| Crystal | Space group | System | measured | Functional | Remark | Electron affinity χ [eV] |
|---|---|---|---|---|---|---|
| CdBe₃S₃Se(11-20) slab | R3m | 9.0 Å thick film | - | GGA-PBEsol | - | 3.74 |
| AlIn₄P₄Sb(100) slab | I-4 | 9.3 Å thick film | - | GGA-PBEsol | - | 3.69 |
| AlGa₄P₂As₃(100) slab | I-4m2 | 7.9 Å thick film | - | GGA-PBE | - | 4.09 |
| Ga2Al3As5 | Cm | (11-20) surface, 8.0 Å film | - | GGA-PBEsol | - | 4.25 |
| VTaO₅(010) slab | P2₁/m | 9.3 Å thick film | - | r²SCAN | - | 5.21 |
| SnHfO₄(001) slab | P2₁/c | 8.0 Å thick film | - | GGA-PBEsol | - | 4.26 |
| hafnia(001) slab | Pbca | 5.1 Å thick film | HfO2 (phase not stated): electron affinity 2.7 eV | GGA-PBE | - | 4.33 |
| ordered Al₀.₅Ga₀.₅Te | - | ultrathin sheet | - | PBE0@PBE | - | 3.03 |
| Sb₃Ga₃Se₆Te₂S | - | ultrathin sheet | - | PBE+D3(BJ) | doubtful | 4.34 |
| Ga5P2As2Sb | R3m | (11-20) surface, 6.1 Å film | - | GGA-PBE | - | 4.69 |
| phenacite-type germanium(IV) nitride(0001) slab | - | 6.2 Å thick film | - | GGA-PBE | - | 5.12 |
| ordered AlSe₀.₅S₀.₅ | - | ultrathin sheet | - | r2SCAN+D3(BJ) | - | 3.92 |
| 2H-tin(IV) sulfide | P-3m1 | ultrathin sheet, 3 layers thick | SnS2 (P-3m1): electron affinity 4.16 eV (single crystal, 300 K, slight surface contamination, possible band bending, XPS and IPES) | r2SCAN+rVV10 | - | 5.20 |
| MgSnO₂ | - | ultrathin sheet | - | GGA-PBEsol | doubtful | 3.00 |
| ordered InSe₀.₅S₀.₅ | R3m | ultrathin sheet, 4 layers thick | - | rev-vdW-DF2 | doubtful | 4.88 |
| antifluorite lithium selenide(111) slab | - | 6.9 Å thick film | - | GGA-PBEsol | - | 1.47 |